Simulation summary

With optB88-vdW, we obtain for substitutional gallium on the indium site (Ga_{In}) (site 1 of 3) in BiInAu (space group P3m1) (1 out of 12) (remark: doubtful: it includes the strain energy of another functional's geometry) an energy of substitution of 0.18 eV.

With HSE06, we obtain for substitutional zirconium on the niobium site (Zr_{Nb}) in MoNbTaP₃ (space group Amm2) (1 out of 5) an energy of substitution of -0.30 eV.

Calculations on substitutional oxygen on the sulfur site (O_{S}) (site 2 of 2) in GaY₄AsS₂ (space group P2/m) (1 out of 8) with r2SCAN+D3(BJ)-ATM yield an energy of substitution of -0.06 eV.

Calculations on Ta substituting for V in TiV4W (space group F-43m) (1 in 16) with r²SCAN yield an energy of substitution of 0.49 eV.

With SOGGA, we obtain for substitutional zirconium on the hafnium site (Zr_{Hf}) in Cr₃Hf₂Si (space group P6₃/mmc) (1 out of 12) (remark: doubtful: it includes the strain energy of another functional's geometry) an energy of substitution of 0.10 eV.

With r²SCAN, we obtain for substitutional chromium on the iron site (Cr_{Fe}) in PdPtFe₂Si₂ (space group P4mm) (1 out of 8) an energy of substitution of 0.28 eV.

With PET-OMat-S (machine-learned potential), we obtain for substitutional manganese on the aluminum site (Mn_{Al}) (next to 6 Al and 8 Ru) in Al₃Ru₂ (space group I4/mmm) (1 out of 15) an energy of substitution of 1.19 eV.

With HSE06, we obtain for Sb substituting for Pb in CaPb4S5 (space group I4/m) (1 in 12) an energy of substitution of 1.91 eV.

With HSE06, we obtain for substitutional tantalum on the platinum site (Ta_{Pt}) in B20 AlPt (space group P2₁3) (1 out of 32) an energy of substitution of 3.76 eV.

Calculations on substitutional lutetium on the lanthanum site (Lu_{La}) (6-fold site) in AlPt₉La₃B₂ (space group P3̄m1) (1 out of 6) with HSE06 yield an energy of substitution of 0.27 eV.

Calculations on Ce substituting for Ti in Ruddlesden-Popper Sr2TiO4 (space group I4/mmm) (1 in 5) with PBEsol yield an energy of substitution of 1.88 eV.

Calculations on substitutional silver on the zinc site (Ag_{Zn}) in GaZnMg (space group P6̄m2) (1 out of 12) with r2SCAN+D3(BJ) (remark: doubtful: the cell's symmetry or starting geometry may have kept it from a lower structure) yield an energy of substitution of -0.20 eV.